Computed values

Calculations on YbCN3H3 (space group P63/m) with r2SCAN meta-GGA yield an average atomic basin volume of ytterbium from Bader analysis of 15.8 Å³, an average atomic basin volume of carbon from Bader analysis of 5.3 Å³, an average atomic basin volume of nitrogen from Bader analysis of 15.5 Å³ and an average atomic basin volume of hydrogen from Bader analysis of 4.4 Å³.